DFT results

Calculations on Mn3Zn in P4/mmm with DFT (r2SCAN) yield a theoretical density of 6.59 g/cm^3, an energy above the convex hull of competing phases of 5 meV atom⁻¹, an atomisation energy per atom of 2.85 eV/atom and a total density of states (TDOS) at EF of 0.55 per eV per atom.
Calculations on NbW2CoB3(130) in Cmcm with DFT (r2SCAN) yield a work function of 4.72 eV.
Calculations on InHf3N5 in P63/mmc with DFT (r2SCAN) yield a theoretical density of 7.50 g/cm^3, an energy above the convex hull of competing phases of 260 meV atom⁻¹ and an atomisation energy per atom of 6.27 eV/atom.
With r2SCAN+rVV10, we obtain for NaPtIn2 in Fm-3m a shear modulus of elasticity of 30.1 GPa and an elastic modulus (E) of 81 GPa.
Calculations on AgF2 (argentic fluoride) in Pna21 with hybrid DFT (HSE06) yield an average altermagnetic splitting ⟨ΔE⟩ from HSE06 of 0.020 eV.
Calculations on NiSnTe in P213 with DFT (r2SCAN) yield a formation enthalpy of -0.21 eV/atom.
Calculations on MgGeTeO6 in P321 with r2SCAN+U+rVV10 yield a formation enthalpy of -1.92 eV/atom.
With DFT (r2SCAN), we obtain for FeIr in P-6m2 a largest atom-resolved magnetic moment of 2.97 Bohr magnetons, a magnetisation μ0M of 0.00 T, a Fermi-level spin polarization magnitude of 0.00 % and an E(lowest non-FM order) − E(FM) of -216 meV per magnetic atom.
With r2SCAN+rVV10, we obtain for (NO2)(PO3) in P63/m a net magnetization of 0.00 μB/atom.
With DFT (r2SCAN), we obtain for AlGe5 in P-1 a theoretical density of 4.75 g/cm^3, an energy above the convex hull of competing phases of 70 meV atom⁻¹, an atomisation energy per atom of 3.76 eV/atom and a total density of states (TDOS) at EF of 0.19 per eV per atom.
Calculations on Mo3Bi in C2/m with r2SCAN+rVV10 yield a V/N of 19.8 Å³/atom.
With r2SCAN+U+rVV10, we obtain for CoSnO4 in Pbcn a V/N of 10.2 Å³/atom.
With DFT (r2SCAN), we obtain for Be7BO7N in P3m1 a B0 of 243 GPa.
With r2SCAN+rVV10, we obtain for CaY2Te4 in C2/m a V/N of 34.4 Å³/atom.
With r2SCANh, we obtain for Li27Mg6Mn5N22 in P1 a formation enthalpy of -0.61 eV/atom.
Calculations on ScAlCO in R-3m with diffusion Monte Carlo on cohesion (with LDA's fixed nodes) yield a DMC cohesive energy of 6.41 eV/atom.